Compound, Symmetry, Case, Functional, Result
MoPt3Cu2, P4/mmm, -1% biaxial strain in the (001) plane, EAM (force field), energy relative to the unstrained structure 1.079 meV per atom; average of the two in-plane principal stresses (tension taken as positive) -1.269 GPa
Zr4N2O5, No. 108, -2% biaxial strain in the (110) plane, r2SCAN, strain component in the direction normal to (110) 1.697 %